{"compound": "AuCu (100)", "space_group": "No. 59", "system": "4.2 Å film", "method": "PBE", "workfunction [eV]": 4.86}